| compound | symmetry | system | method | remark | log10 of the vacancies per host atom needed to trap half of the O (100 °C) | log10 of the vacancies per host atom needed to trap half of the O (400 °C) | log10 of the vacancies per host atom needed to trap half of the O (800 °C) |
|---|---|---|---|---|---|---|---|
| Ti3SiC2 | P6_3/mmc | V_Si–O complex | DFT-r2SCAN | not checked against measurements; the lowest interstitial has a host atom off its site, which may take a high barrier to reach | -17.8 | -10.0 | -6.3 |